r²SCAN gives (O2)_i in a-InGaZnO4 (270 K/ps quench) (charge -2, as a peroxide ion, with O bonded to Ga at 1.87 Å, In at 2.25 Å, and O bonded to In at 2.12 Å) (remark: a learned potential made the glass; in a larger cell the conduction band may take its electrons) a d(O–O) of 1.474 Å, a highest harmonic wavenumber of the defect with the host atoms frozen of 902 1/cm and an average net Bader charge on that O of -0.72 e.